First-principles data

| Formula | Symmetry | Functional | Calculated band gap [eV] |
|---|---|---|---|
| In3AsS3 | Cm | DFT (PBEsol) | 0.3 |